Simulation summary

Formula & Space group & Case & Functional & Result \\
\hline
InAl3P2As2 & R3m & (11-20) surface, 10.0 Å film & HSE06 & ionization energy 5.85 eV \\
magnesium mercury telluride MgHg$_{2}$Te$_{3}$ & Imm2, #44 & (010) slab, 13.8 Å thick & LDA & electron affinity 4.69 eV \\